| formula | system | theory | remark | isotropic ¹⁷O hyperfine coupling [MHz] | principal ¹⁷O hyperfine value (smallest in size) [MHz] | principal ¹⁷O hyperfine value (middle in size) [MHz] | principal ¹⁷O hyperfine value (largest in size) [MHz] |
|---|---|---|---|---|---|---|---|
| amorphous InGaZnO4 of low density (4.75 g/cm³) | O atom (neighbours Ga at 1.84 Å (which has 3 O), Ga at 1.88 Å (4 O), Zn at 2.17 Å (5 O); 2.23 Å from the defect) at an O vacancy with one H 3.6 Å away (charge 0; as H on metal; the missing O was bonded to 1 In, 2 Ga and 1 Zn; the metals nearest to the vacant site are Ga at 1.8 Å, Zn at 2.7 Å, Ga at 3.0 Å, Ga at 3.4 Å and Ga at 3.7 Å) | HSE06 on r2SCAN geometries | not checked against measurements; a learned potential made the glass; this form is never the stable one in HSE06 | -94.0 | -76.0 | -77.0 | -128 |
| amorphous Ga-Zn oxide (Ga:Zn = 1:1) | O atom (neighbours Ga at 1.86 Å (which has 4 O), Ga at 1.86 Å (3 O), Zn at 2.01 Å (4 O); 2.89 Å from the defect) at an O vacancy holding one H (charge 0; as H on metal; the missing O was bonded to 2 Ga and 1 Zn; nearest metals Ga at 1.8 Å, Ga at 1.8 Å, Ga at 3.5 Å, Zn at 3.6 Å and Zn at 3.6 Å) | HSE06 on r2SCAN geometries | not checked against measurements; a learned potential made the glass; this form is never the stable one in HSE06 | -86.0 | -72.0 | -73.0 | -113 |
| amorphous indium gallium zinc oxide with an atomic ratio of In:Ga:Zn = 5:1:3 | O atom (neighbours Ga at 1.86 Å (which has 4 O), Zn at 1.99 Å (3 O), Zn at 2.13 Å (4 O), In at 2.20 Å (5 O); 2.46 Å from the defect) at an O vacancy holding one H (charge 0; as H on metal; the missing O was bonded to 2 In and 2 Zn; nearest metals Zn at 2.0 Å, In at 2.1 Å, In at 2.1 Å, Zn at 3.2 Å and Zn at 3.5 Å) | HSE06 on r2SCAN geometries | not checked against measurements; a learned potential made the glass; it may ionize in a larger cell; this form is never the stable one in HSE06 | -48.2 | -39.3 | -40.0 | -65.4 |
| amorphous indium gallium zinc oxide with an atomic ratio of In:Ga:Zn = 2:1:1 | O atom (neighbours Zn at 1.94 Å (which has 4 O), In at 2.05 Å (4 O), In at 2.12 Å (5 O); 2.82 Å from the defect) at an O vacancy with one H 3.2 Å away (charge 0; as H on metal; the missing O was bonded to 2 Ga and 1 Zn; the metals nearest to the vacant site are Ga at 1.8 Å, In at 1.9 Å, Zn at 1.9 Å, Ga at 3.2 Å and Ga at 3.3 Å) | DFT-r2SCAN | not checked against measurements; a learned potential made the glass; this form is never the stable one in HSE06 | -67.0 | -50.0 | -50.0 | -99.0 |
| amorphous Ga-Zn-O with Ga:Zn = 5:1 | O atom (neighbours Ga at 1.86 Å (which has 3 O), Ga at 1.88 Å (5 O), Ga at 1.96 Å (5 O); 3.44 Å from the defect) at an O vacancy holding one H (charge 0; as H on metal; the missing O was bonded to 3 Ga and 1 Zn; nearest metals Ga at 1.6 Å, Ga at 1.9 Å, Ga at 2.0 Å, Zn at 2.6 Å and Ga at 3.5 Å) | LAK on r2SCAN geometries | not checked against measurements; a learned potential made the glass; this form is never the stable one in HSE06 | -68.6 | -59.2 | -59.7 | -86.8 |
| amorphous indium gallium zinc oxide with an atomic ratio of In:Ga:Zn = 1:1:2 | O atom (neighbours Zn at 1.90 Å (which has 4 O), Zn at 1.94 Å (4 O), Zn at 2.06 Å (4 O), In at 2.28 Å (4 O); 3.19 Å from the defect) at an O vacancy with one H 4.7 Å away (charge 0; as H on metal; the missing O was bonded to 1 In and 2 Zn; the metals nearest to the vacant site are In at 1.6 Å, Zn at 2.2 Å, Zn at 2.4 Å, Zn at 3.1 Å and Ga at 3.4 Å) | HSE06 on r2SCAN geometries | not checked against measurements; a learned potential made the glass; it may ionize in a larger cell; this form is never the stable one in HSE06 | -65.0 | -48.7 | -48.9 | -97.3 |
| amorphous indium gallium zinc oxide with an atomic ratio of In:Ga:Zn = 1:4:1 | O atom (neighbours Ga at 1.84 Å (which has 4 O), Ga at 1.85 Å (3 O), Zn at 1.97 Å (4 O); 3.04 Å from the defect) at an O vacancy with one H 4.3 Å away (charge 0; as H on metal; the missing O was bonded to 3 Ga; the metals nearest to the vacant site are Ga at 1.7 Å, Zn at 2.0 Å, In at 2.1 Å, Ga at 3.1 Å and Zn at 3.4 Å) | DFT-r2SCAN | not checked against measurements; a learned potential made the glass; this form is never the stable one in HSE06 | -47.9 | -32.2 | -32.7 | -78.6 |
| amorphous In-Ga-O with In:Ga = 2:1 | O atom (neighbours Ga at 1.82 Å (which has 4 O), In at 2.09 Å (6 O), In at 2.16 Å (4 O); 3.12 Å from the defect) at an O vacancy (charge +1; the missing O was bonded to 2 In and 1 Ga; nearest metals In at 2.0 Å, Ga at 2.0 Å, In at 2.0 Å, In at 3.5 Å and In at 3.9 Å) | LAK on r2SCAN geometries | not checked against measurements; a learned potential made the glass; the structure isn't a minimum in HSE06; it may ionize in a larger cell; this form is never the stable one in HSE06 | -72.0 | -63.7 | -63.9 | -88.6 |
| amorphous indium gallium zinc oxide with an atomic ratio of In:Ga:Zn = 10:1:1 | O atom (neighbours In at 2.16 Å (which has 5 O), In at 2.30 Å (6 O), In at 2.30 Å (4 O), In at 2.40 Å (5 O), In at 2.48 Å (5 O); 2.68 Å from the defect) at an O vacancy holding one H (charge 0; as H on metal; the missing O was bonded to 2 In and 1 Ga; nearest metals Ga at 2.1 Å, In at 2.4 Å, In at 2.8 Å, In at 3.2 Å and In at 3.5 Å) | HSE06 on r2SCAN geometries | not checked against measurements; a learned potential made the glass; it may ionize in a larger cell; this form is never the stable one in HSE06 | -54.7 | -46.0 | -46.3 | -71.8 |
| amorphous Ga-Zn-O with Ga:Zn = 1:5 | O atom (neighbours Ga at 1.83 Å (which has 3 O), Zn at 1.99 Å (4 O), Zn at 2.20 Å (5 O), Zn at 2.21 Å (5 O); 2.95 Å from the defect) at an O vacancy with one H 3.4 Å away (charge 0; as H on metal; the missing O was bonded to 1 Ga and 3 Zn; the metals nearest to the vacant site are Ga at 1.6 Å, Zn at 1.9 Å, Zn at 2.4 Å, Zn at 2.5 Å and Zn at 3.3 Å) | HSE06 on r2SCAN geometries | not checked against measurements; a learned potential made the glass; the structure isn't a minimum in HSE06; this form is never the stable one in HSE06 | -39.1 | -25.5 | -26.0 | -65.7 |
| amorphous indium gallium zinc oxide with an atomic ratio of In:Ga:Zn = 5:1:6 | O atom (neighbours Ga at 1.87 Å (which has 3 O), Zn at 1.92 Å (4 O), Zn at 2.04 Å (5 O), In at 2.43 Å (6 O); 2.78 Å from the defect) at an O vacancy holding one H (charge 0; as H on metal; the missing O was bonded to 1 In, 1 Ga and 1 Zn; nearest metals Zn at 1.7 Å, Ga at 1.8 Å, In at 2.3 Å, Zn at 3.4 Å and Zn at 3.5 Å) | DFT-r2SCAN | not checked against measurements; a learned potential made the glass; it may ionize in a larger cell; this form is never the stable one in HSE06 | -35.1 | -24.2 | -24.4 | -56.7 |
| amorphous In-Ga-O with In:Ga = 1:5 | O atom (neighbours Ga at 1.85 Å (which has 4 O), Ga at 1.96 Å (4 O), Ga at 1.97 Å (4 O); 1.74 Å from the defect) at an O vacancy with one H 3.0 Å away (charge 0; as H on metal; the missing O was bonded to 3 Ga; the metals nearest to the vacant site are Ga at 1.6 Å, Ga at 1.8 Å, Ga at 2.2 Å, Ga at 3.5 Å and Ga at 3.5 Å) | LAK on r2SCAN geometries | not checked against measurements; a learned potential made the glass; this form is never the stable one in HSE06 | -106 | -95.0 | -95.0 | -128 |
| amorphous In-Ga-Zn oxide (In:Ga:Zn = 1:2:1) | O atom (neighbours Ga at 1.83 Å (which has 3 O), Ga at 1.88 Å (4 O), Ga at 2.00 Å (5 O); 2.79 Å from the defect) at an O vacancy (charge +1; the missing O was bonded to 3 Ga; nearest metals Ga at 1.8 Å, Ga at 1.9 Å, Ga at 2.2 Å, Zn at 2.8 Å and Ga at 3.5 Å) | LAK on r2SCAN geometries | not checked against measurements; a learned potential made the glass; this form is never the stable one in HSE06 | -55.3 | -43.4 | -43.8 | -78.7 |
| amorphous In-Ga oxide (In:Ga = 1:2) | O atom (neighbours Ga at 1.83 Å (which has 3 O), Ga at 1.85 Å (4 O), Ga at 2.19 Å (4 O); 1.78 Å from the defect) at an O vacancy holding one H (charge 0; as H on metal; the missing O was bonded to 3 Ga; nearest metals Ga at 1.6 Å, Ga at 2.2 Å, Ga at 2.6 Å, Ga at 2.8 Å and Ga at 3.1 Å) | DFT-r2SCAN | not checked against measurements; a learned potential made the glass; this form is never the stable one in HSE06 | -51.0 | -34.0 | -34.7 | -84.2 |
| amorphous In-Ga-Zn oxide (In:Ga:Zn = 1:3:6) | O atom (neighbours Zn at 1.95 Å (which has 4 O), Zn at 2.00 Å (4 O), Zn at 2.11 Å (4 O), In at 2.52 Å (4 O); 4.33 Å from the defect) at an O vacancy holding one H (charge 0; as H on metal; the missing O was bonded to 1 In, 1 Ga and 2 Zn; nearest metals Ga at 1.9 Å, Zn at 2.0 Å, Zn at 2.3 Å, In at 2.8 Å and Ga at 3.6 Å) | HSE06 on r2SCAN geometries | not checked against measurements; a learned potential made the glass; it may ionize in a larger cell; this form is never the stable one in HSE06 | -157 | -142 | -143 | -186 |
| amorphous In-Ga-O with In:Ga = 1:1 | O atom (neighbours Ga at 1.84 Å (which has 2 O), Ga at 1.86 Å (4 O), In at 2.15 Å (6 O); 2.94 Å from the defect) at an O vacancy holding one H (charge 0; as H on metal; the missing O was bonded to 3 In and 1 Ga; nearest metals Ga at 1.7 Å, In at 2.2 Å, In at 2.7 Å, In at 2.8 Å and Ga at 3.5 Å) | LAK on r2SCAN geometries | not checked against measurements; a learned potential made the glass; this form is never the stable one in HSE06 | -75.0 | -65.5 | -65.8 | -93.7 |